DFT results

(100) surface of δ-ZnCl2, reaction Zn(CH3CN)* + CH3CN(g) → Zn(CH3CN)2* at a top Zn atom (originally bonded to 4 Cl), surface unit cell of 1.82 nm² / r²SCAN+rVV10 (remark: not checked against measurements; a state may be metastable) / reaction energy of the ligand's uptake: -0.45 eV
polar o-Hf0.5Zr0.5O2 co-doped with cation-site Ga (6.25%) and anion-site F (3.12%), fully relaxed, one Hf15Zr15Ga2O62F2 SQS, lowest unconstrained polarization switching pathway found for 32 f.u. / PBEsol (remark: not checked against measurements) / ΔE_sw (switching barrier): 42.9 meV per formula unit
the reaction cyclo[CCHCHCHCH]* → CHCHCHCHC* on Si-terminated PtSi(011) (axes b < a < c) / harmonic transition-state theory on rev-vdW-DF2 (remark: this method missed its lab check on barriers) / lg(k_fwd/s⁻¹) at 200 °C: -8.0 / lg(k_fwd/s⁻¹) at 300 °C: -4.2 / lg(k_fwd/s⁻¹) at 400 °C: -1.5
InGaZnO4 (amorphous), O atom (bonded to 3 In and 1 Ga; 2.86 Å from the defect) at interstitial H (charge +1; as a hydroxyl; nearest metals Ga at 2.5 Å, Zn at 2.5 Å, Zn at 2.7 Å, Ga at 2.8 Å and Ga at 3.0 Å) / LAK on r²SCAN geometries (remark: such values missed their lab check; a learned potential made the glass; includes a lasting rearrangement of the glass) / ¹⁷O quadrupole coupling constant (C_Q): 1.48 MHz